Computed values

Ca3Zn2Ga9 (C2/m), Hg substituting for Ga (12-fold site), 1 in 18 by HSE06 → density of states within about 0.4 eV of the Fermi energy 0.281 states/eV per atom